silver in Fm-3m, (110) surface plane, 17.6 Å thick layer | SCC-DFTB (tight binding) | surface energy γ 1.2 J/m^2; vs experiment: Ag (Fm-3m): mean surface energy 1.14 J/m² (crystal-vapor)
SnSSe in P2_1/m, two-dimensional structure, 2-layer | HSE06@PBE | VBM depth below vacuum 6.6 eV
V2H in I41/amd | vdW-DF-cx | electronic density of states near the Fermi level (within about 0.4 eV) 0.668 states/eV per atom
RuRh3 in Pm-3m | PET-OMAD-S (machine-learned potential) | ΘD (elastic) 534.1 K; vs experiment: Rh0.75Ru0.25 (alloy, Fm-3m): Debye temperature 396.9 K (calorimetric, from 1.4 to 4.2 K data, low-temperature specific heat)
W2MoS4Se2 in Cm | PET-MAD-S 1.6+D3(BJ) (machine-learned potential) (remark: without LO-TO splitting) | highest-frequency Γ mode without LO–TO splitting 422 cm-1
LiPt7 in Fm-3m, Ni on the Pt site (next to 2 Li and 10 Pt), 1 of 28 replaced | PET-OMat-S (machine-learned potential) | substitution energy E_sub 0.1 eV
chromium(II) fluoride in P2_1/c, (001) surface plane, 11.8 Å thick layer | RPBE | WF 4.2 eV
Ti2Nb2CN3 in I4/mmm, O on the N site (next to 2 Nb and 4 Ti), 1 of 12 replaced | LDA | substitution energy E_sub -1.6 eV